{"compound": "TiSSe", "space_group": "P3m1", "system": "Vac_Ti[0] center, vs. pure elements, 27 atoms/cell", "method": "PBE+D3(BJ)", "defect formation energy [eV]": 6.01}
{"compound": "(110)-oriented CoNiCu surface", "space_group": "I4mm", "system": "thickness t = 7.0 Å", "method": "DFT-PBE", "net moment [μB per atom]": 0.79}
{"compound": "Si4GeC3", "space_group": "P-43m", "system": "Ge_Si[0] center, vs. pure elements, 32 atoms/cell", "method": "DFT-PBE", "defect formation energy [eV]": 0.77}
{"compound": "LaBiScAlO6", "space_group": "R3", "method": "DFT-HSE06", "remark": "doubtful: it includes the strain energy of another functional's geometry", "energy of mixing from Bi2ScAlO6 and La2ScAlO6 in the R3 structure [meV/atom]": 10.38}
{"compound": "InGa3N2As2", "space_group": "Amm2", "system": "Vac_Ga[0] center (site 1 of 2), 32-atom simulation cell", "method": "PBE+D3(BJ)", "density of states within about 0.4 eV of the Fermi level [states/eV per atom]": 0.147}
{"compound": "InGaTe5", "space_group": "I-4", "method": "DFT-PBE", "remark": "doubtful", "mean electron mass [electron masses]": 0.18}
{"compound": "(001)-oriented monoclinic Bi2Pd surface", "system": "thickness t = 11.2 Å", "method": "DFT-PBE", "surface energy [J/m²]": 0.38}
{"compound": "MgCdSi2As4", "space_group": "I-4", "method": "PBE+D3", "volume [Å³ per atom]": 23.7}
{"compound": "TiTaSi2", "space_group": "Immm", "method": "DFT-PBE", "lowest optical phonon at the zone centre (negative if imaginary) [cm⁻¹]": 47.39}
{"compound": "Pd2SiGe", "space_group": "P21", "method": "revPBE", "remark": "doubtful: it includes the strain energy of another functional's geometry", "energy of formation [eV per atom]": -0.35}
{"compound": "Sc2ZnSnO6", "space_group": "R3", "method": "DFT-PBEsol", "elastic constant C13 [GPa]": 109.7, "elastic constant C33 [GPa]": 229.2, "elastic constant C44 [GPa]": 59.42}
{"compound": "Ga3PN2", "space_group": "P-1", "method": "DFT-PBEsol", "highest zone-centre vibration of the computed cell [cm⁻¹]": 748.9, "energy of mixing from GaP and GaN in the R-3m structure [meV/atom]": -1.341}
{"compound": "Os4Cd3Si3", "space_group": "C2/m", "system": "(100) surface, 14.0 Å film", "method": "DFT-PBEsol", "density of states within about 0.2 eV of the Fermi level [states/eV per atom]": 0.755}
{"compound": "(11-20)-oriented MgZn2O3 surface", "space_group": "P3m1", "system": "thickness t = 4.8 Å", "method": "rigid-ion Morse (force field)", "surface energy [J/m²]": 1.29}
{"compound": "InGaP2", "space_group": "P3m1", "system": "neutral In vacancy, 36-atom cell, from the pure elements", "method": "DFT-PBEsol", "defect formation energy [eV]": 3.57}
{"compound": "(010)-oriented HfZrO4 surface", "space_group": "Pc", "system": "thickness t = 10.6 Å", "method": "RPBE", "ionization potential [eV]": 6.90}